Calculated properties

According to r2SCAN, La₂Mg₅Sc (I4/mmm, #139) has an inverse volume compressibility of 37.7 GPa. At the r2SCAN+rVV10 level, C₈H₆O₄ (P2₁/c, #14) shows an effective mass mn* for electrons 2° away from the c axis of 1.8 m₀, an electron effective mass at 2° from the normal to the bc plane of 2.9 m₀ and an electron effective mass along b of 3.1 m₀. According to r2SCAN, YTaFe4 (F-43m) has a magnetization M of 1.23 μB/atom. At the r2SCAN+rVV10 level, C₉H₆N₂O₃ (P2₁/c, #14) shows an energy above the convex hull of 487 meV atom⁻¹, a cohesive energy of 5.10 eV/atom and a mass density of 1.66 g/cc. According to r2SCAN+rVV10 shifted to the HSE06 gap, Cs₂Cu₄La₄S₉ (C2/m, #12) has a calculated absorption threshold measured from the band-gap energy of 1.31 eV, a direct-transition absorption onset at α = 10 × 10⁴ cm⁻¹ of 2.77 eV, an absorption coefficient at 589 nm from direct transitions of 0.16 per μm and an ideal PCE at 0.5 μm absorber thickness (direct transitions only) of 7.4 %. At the r2SCAN level, Ti5Rh6Ge (P2/m) shows an average Bader volume per Ti atom of 9.6 Å^3, an average Bader volume per Rh atom of 18.8 Å^3 and an average Bader volume per Ge atom of 13.4 Å^3. At the r2SCAN+rVV10 level, Pr(ClO₃)₃·2H₂O (P2₁2₁2₁, #19) shows a number of electrons in occupied 2p states per O atom of 4.7 and a centroid of the occupied O 2p PDOS (E_VBM = 0) of -3.02 eV. According to r2SCAN, BaAuPuS3 (Cmcm) has a Vzz(Ba) of -2.04 ×10²¹ V/m², an EFG asymmetry parameter η at the Ba site of 0.66, an absolute value of the nuclear quadrupole coupling constant of barium of 11.6 MHz and a highest zero-field quadrupole resonance frequency of the Ba nuclei of 6.22 MHz. At the r2SCAN level, Sc4NiPt3 (Pmmm) shows a Fermi-level density of states of 0.60 per eV per atom. According to r2SCAN, beta-B₃H₁₂Sm has a ΔEf of -0.33 eV/atom. At the r2SCAN level, CCr₄Ge₂N (P3̄m1, #164) shows a bulk modulus of 158 GPa. At the r2SCAN level, Al₁₁MgRh (C2/m, #12) shows an average volume per atom of 16.5 Å³ per atom. At the HSE06 level, Br₂Ca₃O₄Te (Amm2, #38) shows a calculated energy band gap of 4.69 eV. According to r2SCAN, InPt₃Si₄Y₂ (P4̄m2, #115) has a modulus of elasticity in shear of 47.0 GPa, a Young modulus of 127 GPa, a negative ratio of transverse to axial strain of 0.35, a mass density of 9.17 g/cc, an inverse volume compressibility of 143 GPa and an elastic anisotropy (universal index) of 0.37. According to HSE06, FeGeMg (Pnma, #62) has a calculated energy band gap of 0.00 eV. According to r2SCAN+rVV10, ordered MgTe₀.₅Se₀.₅ (P3m1, #156) has a hole eff. mass (ab plane) of 0.81 m₀ and a hole effective mass along the c axis of 10 m₀. According to r2SCAN, As₄Ba₃H₂O₁₄ (C2/c, #15) has an energy spacing of the two uppermost valence bands of 0.00 eV. According to r2SCAN+rVV10, Rb₂SeSnTe₂ (P1̄, #2) has a me* (20° from [011̄]) of 0.90 m₀, a me* at 16° from b of 1.4 m₀ and an electron effective mass at 11° from the normal to the bc plane of 4.9 m₀. At the r2SCAN level, HfZnSi (Pnma) shows an absolute value of the nuclear quadrupole coupling constant of zinc of 8.52 MHz, a highest zero-field quadrupole resonance frequency of the Zn nuclei of 2.50 MHz, a Vzz(Si) of 3.40 ×10²¹ V/m² and an EFG asymmetry parameter η at the Si site of 0.01. According to r2SCAN, Al₅GaRh₆ (Cmmm, #65) has a number of electrons in occupied 4d states per Rh atom of 8.5, a band center ε_4d − EF of occupied Rh states of -3.58 eV, a number of electrons in occupied 4s states per Ga atom of 0.9, a band center ε_4s − EF of occupied Ga states of -8.59 eV, a number of electrons in occupied 4p states per Ga atom of 2.1 and a band center ε_4p − EF of occupied Ga states of -4.96 eV. According to r2SCAN+rVV10, C9H6CrO3 (P21/m) has an energy above the convex hull of 354 meV atom⁻¹, a cohesive energy of 5.32 eV/atom and a mass density of 1.77 g/cc. At the r2SCAN+rVV10 level, ordered RuI₁.₅Br₁.₅ (Pm, #6) shows a magnetization M of 0.00 μB/atom. At the r2SCAN+U+rVV10 shifted to the HSE06 gap level, I₆Mn₂Rh (C2/m, #12) shows a calculated absorption threshold measured from the band-gap energy of 0.50 eV, a direct-transition absorption onset at α = 10 × 10⁴ cm⁻¹ of 2.17 eV, an absorption coefficient at 589 nm from direct transitions of 5.7 per μm and an ideal PCE at 0.5 μm absorber thickness (direct transitions only) of 21.4 %. According to r2SCAN, Co₂FeLa₂ (Immm, #71) has a plasma frequency of 2.60 eV, a vF,rms of 2.58 ×10⁵ m/s, a ρ0λ product of 20.1 ×10⁻¹⁶ Ω m², a minimum unscreened plasma frequency of 2.17 eV, a highest plasma frequency ωp in any direction of 3.16 eV and an electrical resistivity times electron mean free path (ρ·λ) for transport along the best axis of 13.7 ×10⁻¹⁶ Ω m². According to r2SCAN+rVV10, In4Cl3F (Pmn21) has a number of electrons in occupied 5s states per In atom of 1.6, a centroid of the occupied In 5s PDOS (E_VBM = 0) of -3.21 eV, a number of electrons in occupied 5p states per In atom of 0.8, a centroid of the occupied In 5p PDOS (E_VBM = 0) of -3.81 eV, a number of electrons in occupied 3p states per Cl atom of 5.4 and a centroid of the occupied Cl 3p PDOS (E_VBM = 0) of -3.75 eV. At the r2SCAN level, ordered Na₀.₆₂₅Li₀.₃₇₅Cl (R3̄m, #166) shows an average volume per atom of 20.1 Å³ per atom. According to r2SCAN+SOC, AtCa₂LiO₆ (R3̄, #148) has a hole-band spin splitting of 0.00 meV, a k-linear spin-splitting coefficient of the valence band of 0.00 eV Å, a spin-splitting energy ΔE (CB) of 0.00 meV and a linear spin-splitting coefficient of the conduction band of 0.00 eV Å. At the r2SCAN+rVV10 level, BiNa₃Np₂Se₆ (C2/m, #12) shows a number of electrons in occupied 6s states per Bi atom of 2.0, a centroid of the occupied Bi 6s PDOS (E_VBM = 0) of -10.87 eV, a number of electrons in occupied 6p states per Bi atom of 2.2, a number of electrons in occupied 6d states per Np atom of 1.9, a number of electrons in occupied 5f states per Np atom of 4.2 and a centroid of the occupied Np 5f PDOS (E_VBM = 0) of -0.42 eV. At the r2SCAN level, Ti6GaAl (P-6m2) shows a Vzz(Ga) of 0.20 ×10²¹ V/m², an EFG asymmetry parameter η at the Ga site of 0.00, an absolute value of the nuclear quadrupole coupling constant of gallium of 0.835 MHz, a highest zero-field quadrupole resonance frequency of the Ga nuclei of 0.417 MHz, a Vzz(Al) of 0.05 ×10²¹ V/m² and an EFG asymmetry parameter η at the Al site of 0.00. According to r2SCAN+rVV10, LiNpSnCl6 (P-31c) has a Li–Cl nearest-neighbor distance of 2.57 Å, a Np–Cl nearest-neighbor distance of 2.74 Å and a Sn–Cl nearest-neighbor distance of 2.84 Å. According to r2SCAN+rVV10 shifted to the HSE06 gap, Cl₂F₄PbRb₂ (I4/mmm, #139) has a direct-transition absorption onset at α = 1 × 10⁴ cm⁻¹ of 4.64 eV, a calculated absorption threshold measured from the band-gap energy of 0.24 eV, a direct-transition absorption onset at α = 10 × 10⁴ cm⁻¹ of 5.15 eV, an absorption coefficient at 589 nm from direct transitions of 0.00 per μm and an ideal PCE at 0.5 μm absorber thickness (direct transitions only) of 0.0 %. At the r2SCAN+rVV10 level, H₂MnSe₂ (C2/m, #12) shows a ⟨q_Bader⟩(Mn) of 1.16 e, a ⟨q_Bader⟩(H) of -0.01 e and a ⟨q_Bader⟩(Se) of -0.58 e.